r2SCAN predicts that the Ba₃Ga₂Al₃(101̄1) surface in P6₃/mmc (half a layer of Ba termination above Ba and Al) has an isotropic surface stress f (tensile positive) of 0.6 N/m.

r2SCAN gives the zeta-FeZn₁₃(0 0 1) surface (half a layer of Zn termination above Zn and 2 Zn) an isotropic surface stress f (tensile positive) of 0.8 N/m.

r2SCAN gives the (010) surface of Y3Zn3Al2 in Cmcm (ending in 2 Y over 2 Zn) an isotropic surface stress f (tensile positive) of 0.0 N/m.

r2SCAN predicts that the BaNiZrS₃(0 0 1) surface in Cmcm (half a layer of BaNiS termination above S) has an isotropic surface stress f (tensile positive) of 0.1 N/m.

r2SCAN+rVV10 gives the TlCdBr₃(0 0 1) surface in Pnma (Br termination above Tl) an isotropic surface stress f (tensile positive) of -0.1 N/m.

r2SCAN predicts that the (10-11) surface of AgF in P63/mmc (ending in half a plane of F over Ag) has an isotropic surface stress f (tensile positive) of 0.3 N/m.

r2SCAN gives the L21 Pd₂TiIn(1 1 0) surface (Pd₂TiIn termination above Pd₂TiIn) an isotropic surface stress f (tensile positive) of 2.3 N/m.

r2SCAN predicts that the L21 CuAuZn₂(1 1 0) surface (CuAuZn₂ termination above CuAuZn₂) has an isotropic surface stress f (tensile positive) of 3.1 N/m.

r2SCAN gives the TaMn₂B₄(1 1 2) surface in Immm (B termination above MnB) an isotropic surface stress f (tensile positive) of 3.5 N/m.

r2SCAN gives the Al₂SnS₄(0 1 0) surface in Cccm (half a layer of Sn termination above S) an isotropic surface stress f (tensile positive) of 0.1 N/m.

r2SCAN+rVV10 gives the (103) surface of SrSn2Se3 in Immm (ending in SrSn2Se3 over SrSn2Se3) an isotropic surface stress f (tensile positive) of 0.0 N/m.

r2SCAN predicts that the (110) surface of CsCl-type LaAg in Pm-3m (ending in LaAg over LaAg) has an isotropic surface stress f (tensile positive) of 1.5 N/m.

r2SCAN+rVV10 gives the CuSeO₄·5H₂O(0 1 1̄) surface in P1̄ (O (out of O₂H) termination above H, OH, OH (out of O₂H) and OH) an isotropic surface stress f (tensile positive) of 0.3 N/m.

r2SCAN predicts that the (001) surface of La3AlCrS7 in P21 (ending in S over S and La) has an isotropic surface stress f (tensile positive) of 1.3 N/m.

r2SCAN gives the silver indium diselenide(0001) surface in R3̄m (half a layer of In termination above Se) an isotropic surface stress f (tensile positive) of -3.0 N/m.

r2SCAN gives the MgCu2-type SrAl₂(1 0 0) surface (half a layer of Sr termination above 2 Al) an isotropic surface stress f (tensile positive) of 0.4 N/m.